Crystal & Symmetry & System & Theory & Lowest ω$_{opt}$(Γ) (< 0 if imaginary) [cm⁻¹] \\
\hline
monoclinic ZrSSe & P2$_{1}$/m & ε$_{biax}$ = +0.75% in the (100) plane & HSE06+D3 & 65.13 \\